DFT results

When the reaction Ru(tmm)(CO)3 → C7H5O3Ru* + H* (by C-H scission; Ru(tmm)(CO)3 = tricarbonyl(trimethylenemethane)ruthenium) at a full inhibitor layer of ethanethiol (bound by EtSH → C2H5S* + ½ H2; 6.3 per nm²) on clean Ru(0001) surface (1.57 nm² supercell, gas pressure 10 Pa) is calculated with transition-state theory on optB88-vdW//r2SCAN+rVV10 (remark: not checked against measurements; a higher saddle may lie on the way; the inhibitors move aside, over an unknown barrier; with estimated vibrations), the Arrhenius activation energy Ea with the adsorbed state as initial state, T = 250 °C is 2.94 eV, the log k (base 10, k in s⁻¹) for the surface reaction from the adsorbed state at 250 °C is -15.9, the lg(k_rev/s⁻¹), T = 250 °C is 6.2 and the log10 of the reaction probability per impingement at T = 250 °C is -30.2.